Pd3AuIn (Cmcm), (100) surface plane, 4.6-Å-thick slab by DFT (PBEsol) (remark: doubtful) -> density of states within about 0.2 eV of the Fermi level 0.845 states/eV per atom
InGa5TeSe5, neutral selenium-site vacancy (site 1 of 5) in a sheet, 36 atoms per supercell by r2SCAN+rVV10 -> computed widest gap near the Fermi level 0.943 eV, computed gap between filled and empty levels 0.943 eV
Ba2TiSnO6 (Pmm2), S substituting for O (site 1 of 5), 1 in 24 by MS-PBEl -> computed widest gap near the Fermi level 1.921 eV, computed gap between filled and empty levels 1.921 eV
Hf4TaN4 (I4/m), (101) surface plane, 11.4-Å-thick slab by N12 -> density of states within about 0.2 eV of the Fermi level 0.512 states/eV per atom
Mn5Al (Cmmm) by MACE-MPA-0 (machine-learned potential) (remark: without LO-TO splitting) -> highest zone-center phonon frequency 295 cm⁻¹
Ag6BiAsO8 (R3) by DFT (r2SCAN) (remark: doubtful: two programs disagree under PBEsol) -> mean distance from As to its 4 nearest neighbours 1.725 Å
CoCu (R-3m), (10-11) surface plane, 8.5-Å-thick slab by DFT (r2SCAN) -> mean distance to the nearest neighbour 2.430 Å, distance between the film's outermost nuclei 7.910 Å, shortest distance between two atoms 2.389 Å
La4Cu2O (I4/mmm), (100) surface plane, 7.4-Å-thick slab by SevenNet-0 (machine-learned potential) -> surface energy 0.49 J/m²
Hf2Cr3Ir (P6_3/mmc), neutral iridium-site vacancy, pure-element reservoirs, 36-atom supercell by MS0 (remark: doubtful: it includes the strain energy of another functional's geometry) -> formation energy 5.08 eV
SbAlTe3 (P21/m), (010) surface, 6.1 Å film by SCAN -> electron affinity 4.48 eV
Ca2Pd3Pt3Al4 (Cmmm) by SevenNet-0 (machine-learned potential) -> shear modulus (Hill average) 39.62 GPa, Young's modulus (Hill average) 107.2 GPa, highest zone-centre vibration of the computed cell 361.9 cm⁻¹, Poisson's ratio (Hill average) 0.353, longitudinal speed of sound in a polycrystal 4.562 km/s, transverse speed of sound in a polycrystal 2.173 km/s
Y2CS (R-3m), carbon-site phosphorus, substituted fraction x = 1/7 by DFT (PBEsol) -> substitution energy -2.40 eV
Cd2SnO4 (Pbam), neutral Sn interstitial, 28-atom cell, from the pure elements by hybrid DFT (HSE06) (remark: doubtful: it includes the strain energy of another functional's geometry) -> formation energy 6.24 eV
Pt2CoAl3 (P4/mmm) by DFT (r2SCAN) -> lattice constant a 2.828 Å, lattice constant c 9.995 Å, density 11.01 g/cm³, mean distance to the nearest neighbour 2.566 Å, mean distance from Co to its 8 nearest neighbours 2.459 Å
CuVO3 (Im-3) by DFT (r2SCAN) -> volume 9.4 Å³ per atom
Sc2Ni3Zn (P6_3/mmc), (10-10) surface plane, 4.3-Å-thick slab by optB88-vdW -> density of states within about 0.2 eV of the Fermi level 0.693 states/eV per atom
Ba2ScSnO6 (Fm-3m), neutral H interstitial, 30-atom cell, from the pure elements by PET-MAD-S 1.6 (machine-learned potential) -> formation energy -1.92 eV
TiVO3 (R32), neutral O vacancy (site 2 of 2), 40-atom cell by r2SCAN+D3(BJ) -> net spin moment of the cell 0.000 μB, largest spin moment on one atom 1.913 μB
copper germanate (P2_1/c), (010) surface plane, 6.8-Å-thick slab by r2SCAN+D3(BJ) -> ionization potential 7.03 eV
Pd2AgSb (Fm-3m), (110) surface, 11.4 Å film by mBEEF -> computed band gap 0.00 eV
AgAuCu2In8 (I4/mmm) by optB86b-vdW (remark: doubtful: it includes the strain energy of another functional's geometry) -> formation energy -0.04 eV per atom
Pt9Pd2Zn (P4/mmm), neutral zinc-site vacancy, pure-element reservoirs, 48-atom supercell by r2SCAN+SOC (remark: doubtful: it includes the strain energy of another functional's geometry) -> formation energy 2.13 eV
NbMoCoAl9 (P312), aluminum-site silver (site 3 of 4), substituted fraction x = 1/27 by SevenNet-l3i5 (machine-learned potential) -> substitution energy 0.87 eV
ZrIrP (P-62m), (10-10) surface plane, 5.5-Å-thick slab by DFT (PBEsol) -> computed band gap 0.00 eV
Ti5RuFe4 (P4/mmm) by r2SCAN+rVV10 -> density of states within about 0.4 eV of the Fermi level 0.304 states/eV per atom
GeSi5 (P2/c) by hybrid DFT (HSE06) -> formation energy 0.01 eV per atom
Zr2Ta2WC5 (C2/m), neutral H interstitial, 30-atom cell, from the pure elements by hybrid DFT (HSE06) (remark: doubtful: it includes the strain energy of another functional's geometry) -> formation energy 1.86 eV
In5Al2As7 (I-4m2), indium-site mercury (site 1 of 3), substituted fraction x = 1/10 by DFT (LDA) (remark: doubtful: it includes the strain energy of another functional's geometry) -> substitution energy 1.07 eV
ScZr5N6 (C2/m), (010) surface plane, 4.8-Å-thick slab by hybrid DFT (HSE06) -> work function 2.78 eV
ordered Ta1.5Nb1.5Pt (R32) by DFT (r2SCAN) -> lattice constant a 7.304 Å, lattice constant c 8.964 Å
PtSnTe (Pca2_1) by DFT (r2SCAN) -> lattice constant a 6.543 Å, lattice constant b 6.568 Å, lattice constant c 6.527 Å
In4PAsSb2 (Amm2), arsenic-site tellurium, substituted fraction x = 1/4 by DFT (PBEsol) (remark: doubtful) -> substitution energy 0.12 eV